{"formula": "periclase (magnesium oxide)", "case": "nitrogen–titanium complex (N_O–Ti_Mg), charge +1, C4v symmetry, local vibrational mode: the only one, mainly a stretch of Ti-N", "xc": "r2SCAN", "proportion of the vibrational mode's kinetic energy localised on the nitrogen of the defect": 0.74, "kinetic energy fraction of the mode localized on a Ti neighbor at 1.81 Å from the defect N": 0.14, "angle of the mode eigenvector to a ⟨100⟩ axis at the defect's nitrogen atom [deg]": 0}